DFT-r2SCAN gives RbBaHf$_6$N$_9$ [P312, No. 149] (temperature: 1000, phases: crystal) a volume of the crystal at 1000 K, by ab initio dynamics of 15.34 Å³ per atom. DFT-r2SCAN predicts that ScHf$_6$N$_8$ [Fm$\bar{3}$m, No. 225] has an energy of formation of -1.93 eV per atom.